First-principles data

Q: What does MACE-MPA-0 (machine-learned potential) give for a Li substitutional on Cd in stannite Cu₂CdGeSe₄ (space group #121) (1 in 4)?
A: The substitutional energy is -1.0 eV.

Task: estimate the MS2 result for Se substituting for Te in PdTe2O5 (space group C2/c) (1 in 8) (remark: doubtful: it includes the strain energy of another functional's geometry).
Answer: substitutional energy 0.8 eV

Q: What does r2SCAN+rVV10+SOC give for a Sb substitutional on Ta (site 1 of 2) in Ta₃PbS₆ (tantalum lead sulfide) (space group #193) (1 in 12)?
A: The density of electronic states g(E) within roughly 0.4 eV on either side of the Fermi level is 0.300 states/eV per atom.

Q: What does PBEsol give for a N substitutional on C in Nb₄AuSiC₂ (space group #187) (1 in 8)?
A: The substitutional energy is -1.0 eV.

Q: What does HSE03 give for VMoRu (space group P4/nmm)?
A: The density of electronic states g(E) within roughly 0.4 eV on either side of the Fermi level is 0.550 states/eV per atom.

Q: What does HSE06 give for Sr₄MoWO₈ (strontium molybdenum tungsten oxide) (space group #65)?
A: The computed band-gap energy is 0.0 eV.

Task: estimate the r2SCAN result for a neutral missing Se atom in Sc₆GeSe₂S₃ (space group #12) (36-atom cell).
Answer: density of electronic states g(E) within roughly 0.4 eV on either side of the Fermi level 0.456 states/eV per atom

Task: estimate the r2SCAN result for a (110)-oriented surface of intermetallic CaLaZn (space group #107) (7.6 Å film).
Answer: density of electronic states g(E) within roughly 0.2 eV on either side of the Fermi level 0.951 states/eV per atom

Q: What does mTASK give for a neutral Al vacancy (site 2 of 2) in CaMg2Al2N4 (space group Cm) (27-atom cell)?
A: The total spin magnetic moment of the cell is 3 μB and the maximum site-projected spin moment is 0.579 μB.

Task: estimate the HSE06 result for ordered Zr₀.₇₅Ti₀.₂₅As (space group #156) (remark: doubtful: it includes the strain energy of another functional's geometry).
Answer: formation energy -1.3 eV atom⁻¹

Task: estimate the LDA result for YbNiC₂ (ytterbium nickel carbide) (space group #38) (remark: 4f moments left out).
Answer: density of electronic states g(E) within roughly 0.2 eV on either side of the Fermi level 0.156 states/eV per atom, mean Fermi speed 2.189 10⁵ m/s and maximum site-projected spin moment 0.000 μB

Task: estimate the HSE06+D3(BJ) result for TaMoSe₄ (tantalum molybdenum selenide) (space group #8).
Answer: computed band-gap energy 0.0 eV